- O3-type sodium chromium disulfide, Br substituting for S (Br_S), site fraction 1/14: PET-OMat-S (machine-learned potential) ΔE_sub 0.32 eV
- Zn2SnGeO6 (R3): rigid-ion Morse (force field) atomic volume 10.4 Å³ per atom
- CdHgTe₂(112̄0) surface (#156), 9.2 Å thick layer: GGA-PBEsol EA 4.02 eV
- willemite-II silicon nitride (#220), C substituting for N (C_N), site fraction 1/16: rSCAN maximum atom-resolved spin moment 0.386 μ_B
- VTaC2 (P4/mmm): GGA-PBE a-axis lattice constant 3.081 Å, c lattice constant 4.340 Å, calculated density 10.31 g/cm³, nearest-neighbor distance averaged over all atoms 2.170 Å, shortest interatomic distance 2.170 Å
- Ta5VC6 (C2/m), (100) surface, 13.2 Å film: PET-MAD-S 1.6 (machine-learned potential) surface energy σ 1.28 J m⁻²
- Ru₅Ni(100) surface (#31), 8.1 Å thick layer: GGA-PBE nearest-neighbor distance averaged over all atoms 2.542 Å, film thickness measured between the outermost atomic centers 6.629 Å, shortest interatomic distance 2.482 Å
- Hf₃CN₂(101̄0) surface (#164), 8.3 Å thick layer: DFT-LDA work function 4.07 eV
- cubic SrF2 (Fm-3m), (111) surface, 16.9 Å film: rev-vdW-DF2 (remark: doubtful: it includes the strain energy of another functional's geometry) surface energy σ 0.48 J m⁻² [experimental value: surface energy 0.43 J/m² (single crystal, (111) face, cleavage)]
- kesterite Ag₂ZnSiSe₄(100) surface, 6.0 Å thick layer: GGA-PBE theoretical direct band gap 1.810 eV
- Cu3VSe4 (P-43m), Pb substituting for Cu, 1 in 12: GGA-PBEsol total spin magnetic moment of the cell 1 μ_B, maximum atom-resolved spin moment 0.370 μ_B
- InTaS₂Se₂ (#6), sheet, number of layers: 1: PBE+D3(BJ) (remark: doubtful) ionization energy 5.58 eV